DFT results

With ωB97X-D3(BJ), we obtain for the transition state of the gas-phase addition Nb((CH3)3CN)(N(CH3)2)3 + HCl → Nb((CH3)3CNH)(N(CH3)2)3Cl (on the singlet surface) an interatomic distance R(H-Cl) of the cleaving bond of 1.50 Å, a Mayer bond order for the H-Cl bond being cleaved of 0.64, a Nb-Cl distance (forming bond) of 3.63 Å, a Mayer bond order of the forming Nb-Cl bond of 0.17, a H-N distance (forming bond) of 1.39 Å and a Mayer bond order of the forming H-N bond of 0.27.
Calculations on an O atom (neighbours Zn at 2.07 Å (which has 4 O), In at 2.16 Å (4 O), In at 2.21 Å (6 O), In at 2.24 Å (6 O); 3.97 Å from the defect) at an O vacancy holding one H (charge 0; as H on metal; the missing O was bonded to 3 In and 1 Zn; nearest metals In at 1.8 Å, Zn at 2.1 Å, In at 2.2 Å, In at 2.4 Å and Ga at 3.3 Å) in amorphous InGaZnO_x (In/Ga/Zn molar ratio 2/1/1) with r2SCAN meta-GGA (remark: a learned potential made the glass; it may ionize in a larger cell; this form is never the stable one in HSE06) yield a local s spin magnetization inside the PAW sphere of 0.003 electrons and a p-orbital spin population in the atom's PAW sphere of 0.034 electrons.
With rev-vdW-DF2, we obtain for the Ir(111) slab with a single Ga-for-Ir substitution at 2.2 Å depth a height of Ga relative to the top atomic plane of the clean surface of -2.19 Å, a displacement Δr of Ga from its nominal lattice site of 0.01 Å, a r(Ga–nearest Ir) of 2.67 Å, a net charge on gallium (Bader partitioning) of 0.90 e and a max. host atom displacement of 0.03 Å.
Calculations on cleavage of hydrogen from surface-bound CHNH₂, with CNH₂ and H both staying adsorbed, on CoSi₂(111) terminated by silicon with harmonic transition-state theory on rev-vdW-DF2 (remark: this method missed its lab check on barriers) yield a log10 of the forward rate constant in s⁻¹ at 200 °C of 5.2, a log10 of the forward rate constant in s⁻¹ at 300 °C of 6.7, a log10 of the forward rate constant in s⁻¹ at 400 °C of 7.8 and a common logarithm of the rate constant of the back reaction in s⁻¹ per site, at 300 °C and unit coverages of 5.6.
With r2SCAN+rVV10//rev-vdW-DF2, we obtain for gaseous Be2Cl4 in the saturated vapor over solid BeCl2 (chain structure, space group Ibam, 2 formula units per primitive cell) (remark: the same calculation in rev-vdW-DF2 missed its lab check on differences between like compounds; melting and decomposition are ignored) a mole fraction in the saturated vapor at a total pressure of 1 Torr of 0.31.
With DFT (PBEsol), we obtain for the hcp Ru(0001) / D513 Pd2Al3(11-20) junction (lowest layer listed first, 12 and 2 surface cells matched, strain within 2.4%, close-packed rows parallel) (remark: the same calculation in r2SCAN missed its lab check; an idealized interface) a work of adhesion between lower ruthenium and upper Pd₂Al₃ of 3.77 J m⁻².
Calculations on a Zn atom (bonded to 3 O and 1 H; to 3 O without the defect; 1.75 Å from the defect) at an O vacancy holding one H (charge -1; as H on metal; the missing O was bonded to 4 Zn; nearest metals Zn at 1.4 Å, Zn at 1.6 Å, Zn at 1.8 Å, Zn at 2.2 Å and Zn at 3.6 Å) in amorphous gallium zinc oxide with an atomic Ga:Zn ratio of 1:5 with r2SCAN meta-GGA (remark: not checked against measurements; a learned potential made the glass; metals trap two of the electrons, and in HSE06 such forms are almost never as stable as charge +1; without the cell's charged background, about 0.2 eV higher per unit of positive charge; with the core hole its sign may differ) yield an initial-state Zn 1s binding energy relative to the average for zinc in the defect-free film of 0.24 eV and a defect-induced initial-state shift in the Zn 1s binding energy of the same atom of -0.41 eV.
With r2SCAN ΔSCF on r2SCAN+rVV10 geometries, we obtain for a Ti atom (bonded to 4 O, and to N of the surface) of intact adsorbed Ti(OiPr)4 on β-Si₃N₄ (0001) with surface densities of 6.0 nm⁻² for NH₂ and 6.0 nm⁻² for NH (θ = 0.67 nm⁻²) (remark: not checked against measurements; less sure for a transition metal in a compound) an initial-state part of the Ti 2p3/2 shift (relative to Ti bonded to 4 O in gaseous Ti(OiPr)4) of -0.14 eV.